Formula & System & Functional & Remark & Zn 2p XPS binding energy shift vs. the mean over Zn atoms in the defect-free film [eV] \\
\hline
a-InGaZnO4 & Zn atom (neighbours O at 2.04, 2.06, 2.14 and 2.25 Å; H at 1.80 Å; nearest metal Zn at 2.74 Å; 1.8 Å from the defect) at an O vacancy holding one H (charge +1; as H on metal; the missing O was bonded to 1 In and 3 Zn; nearest metals Zn at 1.9 Å, Zn at 2.0 Å, In at 2.0 Å, Zn at 2.8 Å and Zn at 3.3 Å) & HSE06 ΔSCF on r2SCAN geometries & not checked against measurements; a learned potential made the glass; includes a lasting rearrangement of the glass; without the cell's charged background, about 0.2 eV higher per unit of positive charge & 0.59 \\
amorphous In-Zn mixed oxide with a molar In-to-Zn ratio of 1:3 & Zn atom (neighbours O at 1.91, 1.94 and 2.05 Å; nearest metal Zn at 2.74 Å; 3.91 Å from the defect) at interstitial H (charge +1; as a hydroxyl; nearest metals Zn at 2.3 Å, Zn at 2.4 Å, Zn at 2.5 Å, Zn at 2.6 Å and Zn at 2.7 Å) & HSE06 ΔSCF on r2SCAN geometries & not checked against measurements; a learned potential made the glass; without the cell's charged background, about 0.2 eV higher per unit of positive charge & 1.02 \\